Simulation summary

IrTa3Zr2 (P6_3/mmc, no. 194), neutral tantalum-on-iridium antisite defect, 36-atom host supercell | r²SCAN+SOC (remark: doubtful: the average over energy may be far from the value at the Fermi level itself, and can even change the other way) | D(E) averaged from about 0.4 eV below to about 0.4 eV above EF: 0.721 states/eV per atom
AlPt2SrTi (I-4m2, no. 119), neutral strontium vacancy defect, 25-atom host supercell | N12-SX | D(E) averaged from about 0.4 eV below to about 0.4 eV above EF: 0.629 states/eV per atom
LaRhAgGa2 (Cmme), Au substituting for Ag, 1 in 6 | r²SCAN+SOC | D(E) averaged from about 0.4 eV below to about 0.4 eV above EF: 0.494 states/eV per atom
PdPt14Ru (P4/mmm, no. 123) | GAM | D(E) averaged from about 0.4 eV below to about 0.4 eV above EF: 1.565 states/eV per atom
Ba8Pt4Sr (P-1, no. 2), neutral barium vacancy defect (site 1 of 4), 26-atom host supercell | HSE06 | D(E) averaged from about 0.4 eV below to about 0.4 eV above EF: 0.598 states/eV per atom
Ca2CuGe3Pt4 (P-4m2, no. 115), neutral germanium vacancy defect (5-fold site), 30-atom host supercell | HSE06 | D(E) averaged from about 0.4 eV below to about 0.4 eV above EF: 0.382 states/eV per atom
CaMg6Y (P4/mmm) | r²SCAN-L | D(E) averaged from about 0.4 eV below to about 0.4 eV above EF: 0.740 states/eV per atom
SrCaPt2Al6 (Amm2) | r2SCAN | D(E) averaged from about 0.4 eV below to about 0.4 eV above EF: 0.418 states/eV per atom | G_Hill: 37.98 GPa | Hill-averaged Young's modulus: 98.92 GPa | mixing energy relative to SrPtAl3 and CaPtAl3 in the I4mm structure: 2.601 meV atom⁻¹ | Hill-averaged Poisson ratio: 0.302 | aggregate compressional wave velocity VP: 4.899 km/s
La2PTe (R3m, no. 160), neutral tellurium interstitial, 28-atom host supercell | HSE06 | D(E) averaged from about 0.4 eV below to about 0.4 eV above EF: 0.361 states/eV per atom
AuGa2Se4 (P-42m, no. 111), neutral gallium vacancy defect, 28-atom host supercell | r2SCAN | D(E) averaged from about 0.4 eV below to about 0.4 eV above EF: 0.374 states/eV per atom
Sb3Sc10Te3 (P-62m, no. 189), chlorine at the tellurium position, site fraction 1/6 | PBEsol | D(E) averaged from about 0.4 eV below to about 0.4 eV above EF: 0.840 states/eV per atom
AuGa7La2 (P-4m2, no. 115) | HSEsol | D(E) averaged from about 0.4 eV below to about 0.4 eV above EF: 0.226 states/eV per atom